First-principles data

NbCuGa (space group Amm2)
functional: r2SCAN meta-GGA
interband part of Im ε(ω) at a photon energy of 3 eV: 15
interband part of Im ε(ω) at a photon energy of 5 eV: 12

MnPuGe (space group P6$_{3}$/mmc, no. 194)
functional: r2SCAN meta-GGA
interband part of Im ε(ω) at a photon energy of 3 eV: 16
interband part of Im ε(ω) at a photon energy of 5 eV: 10

SnIn$_{2}$Mg$_{2}$ (space group C2/c, no. 15)
functional: r2SCAN meta-GGA
interband part of Im ε(ω) at a photon energy of 3 eV: 10
interband part of Im ε(ω) at a photon energy of 5 eV: 2.2

Sc$_{5}$O$_{5}$N (space group C2/m, no. 12)
functional: r2SCAN meta-GGA
interband part of Im ε(ω) at a photon energy of 0.5 eV: 4.3
interband part of Im ε(ω) at a photon energy of 0.75 eV: 1.3
interband part of Im ε(ω) at a photon energy of 1 eV: 3.3
interband part of Im ε(ω) at a photon energy of 1.25 eV: 6.2
interband part of Im ε(ω) at a photon energy of 1.5 eV: 3.8
interband part of Im ε(ω) at a photon energy of 2 eV: 1.9

Y2Pt4AgAl3 (space group P-4m2)
functional: r2SCAN meta-GGA
interband part of Im ε(ω) at a photon energy of 0.5 eV: 92
interband part of Im ε(ω) at a photon energy of 0.75 eV: 63
interband part of Im ε(ω) at a photon energy of 1 eV: 37
interband part of Im ε(ω) at a photon energy of 1.25 eV: 26
interband part of Im ε(ω) at a photon energy of 1.5 eV: 22
interband part of Im ε(ω) at a photon energy of 2 eV: 13

AuNiCa$_{2}$N (space group P4/mmm, no. 123)
functional: r2SCAN meta-GGA
interband part of Im ε(ω) at a photon energy of 3 eV: 7.4
interband part of Im ε(ω) at a photon energy of 5 eV: 4.6

Y$_{6}$C$_{2}$NTe$_{3}$ (space group C2/m, no. 12)
functional: r2SCAN meta-GGA
interband part of Im ε(ω) at a photon energy of 3 eV: 5.9
interband part of Im ε(ω) at a photon energy of 5 eV: 9.9

Heusler Ru2TaGa (space group Fm-3m)
functional: r2SCAN meta-GGA
interband part of Im ε(ω) at a photon energy of 3 eV: 27
interband part of Im ε(ω) at a photon energy of 5 eV: 13

ZnCo$_{2}$Ti (space group Fm$\bar{3}$m, no. 225)
functional: r2SCAN meta-GGA
interband part of Im ε(ω) at a photon energy of 3 eV: 24
interband part of Im ε(ω) at a photon energy of 5 eV: 6.9

Nb2Co3Zn (space group P63/mmc)
functional: r2SCAN meta-GGA
interband part of Im ε(ω) at a photon energy of 0.5 eV: 87
interband part of Im ε(ω) at a photon energy of 0.75 eV: 63
interband part of Im ε(ω) at a photon energy of 1 eV: 46
interband part of Im ε(ω) at a photon energy of 1.25 eV: 41
interband part of Im ε(ω) at a photon energy of 1.5 eV: 36
interband part of Im ε(ω) at a photon energy of 2 eV: 32

Au$_{2}$YLa$_{3}$ (space group Pmc2$_{1}$, no. 26)
functional: r2SCAN meta-GGA
interband part of Im ε(ω) at a photon energy of 3 eV: 8.4
interband part of Im ε(ω) at a photon energy of 5 eV: 5.7

Pt$_{2}$AcSr (space group Amm2, no. 38)
functional: r2SCAN meta-GGA
interband part of Im ε(ω) at a photon energy of 0.5 eV: 20
interband part of Im ε(ω) at a photon energy of 0.75 eV: 17
interband part of Im ε(ω) at a photon energy of 1 eV: 9.9
interband part of Im ε(ω) at a photon energy of 1.25 eV: 9.0
interband part of Im ε(ω) at a photon energy of 1.5 eV: 12
interband part of Im ε(ω) at a photon energy of 2 eV: 14

Pd6CuZn2 (space group Fmmm)
functional: r2SCAN meta-GGA
interband part of Im ε(ω) at a photon energy of 3 eV: 9.5
interband part of Im ε(ω) at a photon energy of 5 eV: 5.8

Sc$_{3}$CS$_{2}$ (space group C2/m, no. 12)
functional: r2SCAN meta-GGA
interband part of Im ε(ω) at a photon energy of 3 eV: 7.2
interband part of Im ε(ω) at a photon energy of 5 eV: 7.6

In$_{3}$Ag$_{2}$PdLa$_{3}$ (space group P$\bar{6}$2m, no. 189)
functional: r2SCAN meta-GGA
interband part of Im ε(ω) at a photon energy of 0.5 eV: 48
interband part of Im ε(ω) at a photon energy of 0.75 eV: 38
interband part of Im ε(ω) at a photon energy of 1 eV: 31
interband part of Im ε(ω) at a photon energy of 1.25 eV: 31
interband part of Im ε(ω) at a photon energy of 1.5 eV: 24
interband part of Im ε(ω) at a photon energy of 2 eV: 21

Rh$_{3}$Ac$_{4}$ (space group C2/m, no. 12)
functional: r2SCAN meta-GGA
interband part of Im ε(ω) at a photon energy of 3 eV: 16
interband part of Im ε(ω) at a photon energy of 5 eV: 4.5